{"compound": "1T-tantalum disulfide", "space_group": "P3̄m1", "system": "(0001) in-plane biaxial strain of +1.2%", "method": "r2SCAN+D3(BJ)", "density of electronic states g(E) within roughly 0.2 eV on either side of the Fermi level [states/eV per atom]": 0.553, "average v_F [10⁵ m/s]": 5.009, "E(ε) − E(0) [meV per atom]": 3.726, "⟨σ_∥⟩ (tension positive) [GPa]": 2.402}
{"compound": "tetragonal Ga₃BAs₄", "space_group": "P4̄m2", "method": "GFN1-xTB (tight binding)", "lowest optical phonon frequency at Γ (imaginary shown as negative) [cm-1]": 44.83}
{"compound": "Zr₂GaC MAX phase", "method": "r2SCAN meta-GGA", "E_form [eV/atom]": -0.87}
{"compound": "hexagonal Sc₃Pd₂Al₃Si", "space_group": "P6̄2m", "method": "optB88-vdW", "E_form [eV/atom]": -0.77}
{"compound": "rhombohedral P₂Te₂S", "space_group": "R3̄m", "method": "vdW-DF-cx", "harmonic mean of the directional hole effective masses [m_0]": 0.259}
{"compound": "orthorhombic Zr₂AuGa", "space_group": "Cmmm", "method": "DFT-LDA", "remark": "doubtful: it includes the strain energy of another functional's geometry", "E_form [eV/atom]": -0.57}
{"compound": "tetragonal Nb₃Ru₄Cu", "space_group": "I4/mmm", "system": "(001) in-plane biaxial strain of -3.6%", "method": "DFT-LDA", "remark": "doubtful", "density of electronic states g(E) within roughly 0.2 eV on either side of the Fermi level [states/eV per atom]": 0.412}
{"compound": "trigonal ordered Zr₀.₇₅Hf₀.₂₅Al₂", "space_group": "P3m1", "method": "GGA-PBEsol", "remark": "without LO-TO splitting", "maximum zone-center phonon frequency (no LO-TO splitting) [cm-1]": 488}
{"compound": "rhombohedral CdGaSbSe", "space_group": "R3m", "method": "TASK", "harmonic mean of the directional hole effective masses [m_0]": 0.135}
{"compound": "rhombohedral Li₂Cd₂PAs", "space_group": "R3m", "system": "keeping the Li₂Cd₂PSb lattice", "method": "HSE06 hybrid DFT", "computed bandgap [eV]": 0.62}
{"compound": "cubic CoCuAl₂", "space_group": "Fm3̄m", "system": "keeping the IrCuAl₂ lattice", "method": "r2SCAN meta-GGA", "density of electronic states g(E) within roughly 0.2 eV on either side of the Fermi level [states/eV per atom]": 0.565, "average v_F [10⁵ m/s]": 4.282, "spin polarization near E_F [%]": -59.67, "maximum local spin moment [μ_B]": 0.994, "direction-averaged ω_p [eV]": 5.988, "mean ρ_0 × λ over crystal directions [10⁻¹⁶ Ω m²]": 9.986}
{"compound": "cubic Mn₂PtSn", "space_group": "F4̄3m", "method": "GGA-PBEsol", "remark": "not the ground state", "lowest optical phonon frequency at Γ (imaginary shown as negative) [cm-1]": 146.8}
{"compound": "orthorhombic MgPb₄S₅", "space_group": "Immm", "method": "GGA-PBEsol", "harmonic mean of the directional hole effective masses [m_0]": 0.279, "G_VRH [GPa]": 30.17, "Young's modulus E in the Hill approximation [GPa]": 77.71, "isotropic Poisson ratio (VRH)": 0.288, "speed of sound (longitudinal, polycrystalline) [km/s]": 3.815}
{"compound": "monoclinic Li₂ThGeSe₂S₂", "space_group": "P2/m", "method": "GGA-PBEsol", "v_t (polycrystal) [km/s]": 2.193, "Debye temperature from elastic constants [K]": 261.1}
{"compound": "Al2SSe2", "space_group": "Cc", "method": "HSE06+BSE", "n_BSE(589 nm)": 2.545}
{"compound": "Sn3AuN", "space_group": "Pm-3m", "method": "optB86b-vdW", "E_form [eV/atom]": 0.38}